Within rev-vdW-DF2//PBE0-D3(BJ), the gas-phase reaction CH3CHCCCH2 → CH2CCCH + CH3 (remark: not checked against measurements) is found to have a reaction enthalpy at 298 K of 348.4 kJ/mol.
MoO₂Br₂ + SiH(CH₃)₃ → MoH(O)₂Br + SiBr(CH₃)₃ (gas-phase ligand exchange) was studied in ωB97M-V//ωB97X-D3(BJ), where its Eckart tunneling factor at the highest transition state (100 °C) equals 1, its Eckart tunneling factor at the highest transition state (200 °C) equals 1, its Eckart tunneling factor at the highest transition state (300 °C) equals 1 and its Eckart tunneling factor at the highest transition state (400 °C) equals 1.
a threefold-coordinated Si atom (C_3≡Si•) near the interface of SiO₂ on polar 4H-SiC faces (0.8 Å into the 4H-SiC from interface 1, the Si face, (0001), of 4H-SiC against SiO2, total charge -1, reaction: Si-H → H in one of that atom's back bonds) was studied in HISS (remark: one path at one site in one model; the bonds that change differ from those named; the same calculation in HSE06 missed its lab check), where its energy of the transition state relative to the neutral passivated site alone and an electron at the conduction edge of 4H-SiC equals 3.62 eV and its energy of the final state relative to the neutral passivated site alone and an electron at the conduction edge of 4H-SiC equals 3.17 eV.
Within r2SCAN+rVV10, the reaction BuNH2 → C4H10N* + H* (by N-H scission; BuNH2 = butylamine) on amorphous Al₂O₃ surface with an OH density of 7.2 nm⁻² (lateral cell area: 1.11 nm²) (remark: not checked against measurements; one patch of a glass that a learned potential made; the slab has a lower form) is found to have a reaction energy (from the separated reactants to the adsorbed products) of -0.30 eV.
Si-Si scission by OH⁻(aq) (Si model cluster: SiF₃-Si(SiH₃)₃) (with 3 extra explicit water molecules and 1 M etchant, via an associative route) was studied in ωB97M-V/C-PCM//B3LYP-D4 (remark: this method missed its lab check), where its Gibbs energy of the reactant complex relative to the separated reactants (25 °C) equals 45.5 kJ/mol, its Gibbs energy of the first intermediate relative to the separated reactants (adduct, 25 °C) equals -79.0 kJ/mol, its Gibbs energy of the second transition state relative to the separated reactants (Si-Si breaks, 25 °C) equals -46.0 kJ/mol, its Gibbs energy of the second intermediate relative to the separated reactants (with the bond broken and a new group on the center, 25 °C) equals -54.8 kJ/mol, its Gibbs energy of the third intermediate relative to the separated reactants (with the bond broken and a new group on the center, 25 °C) equals -40.2 kJ/mol and its Gibbs energy of the fourth transition state relative to the separated reactants (H transfer, 25 °C) equals -35.0 kJ/mol.
Within r2SCAN, an O atom (bonded to 1 In, 1 Ga and 1 Zn; 3.32 Å from the defect) at an O vacancy (charge +2; the missing O was bonded to 1 In, 1 Ga and 1 Zn; nearest metals In at 2.2 Å, Zn at 2.7 Å, Ga at 2.8 Å, Zn at 3.0 Å and Zn at 3.2 Å) in low-density a-InGaZnO₄ (ρ = 5.24 g/cm³) (remark: such values missed their lab check; a learned potential made the glass) is found to have a quadrupole coupling C_Q of ¹⁷O of 4.64 MHz and a field-gradient asymmetry η of 0.54.
interstitial O in a stack of amorphous ZrO2 between Pt(111) electrodes (0.9 Å from the electrode's outer plane at interface 2, 9.9×10¹³ per cm²) was studied in HSE06 (remark: one site in one model; run without spin), where its number of Bader electrons that the electrode gains from the defect equals -0.90 and its Bader charge of the O atom equals -0.97 e.
Within HSE06 on r2SCAN+rVV10 geometries, a free-standing (001) film of 6 cation layers cut from tetragonal (P42/nmc) ZrO2 (indexed on a 3.6 × 3.6 × 5.2 Å cell, with 2 NH3 taken up on each face per 26 Å² cell) (remark: not checked against measurements; it may have no barrier to the lower form; sensitive to the arrangement of H; only metastable; the k-mesh can miss a band edge) is found to have an electron affinity (from the bulk band edge, mean of both faces) of -0.56 eV.